Calculated properties

rhombohedral copper ruthenium oxide CuRu3O12 in R3c
functional: r2SCAN+U
remark: the magnetic order is undecided
net magnetization: 0.06 Bohr magnetons per atom

BiSb2Te4 in R-3m
functional: r2SCAN+rVV10
net magnetization: 0.00 Bohr magnetons per atom

cubic intermetallic NbFe4Au in F-43m
functional: DFT-r2SCAN
net magnetization: 1.43 Bohr magnetons per atom

orthorhombic intermetallic EuIrIn2 in Cmcm
functional: DFT-r2SCAN
net magnetization: 1.73 Bohr magnetons per atom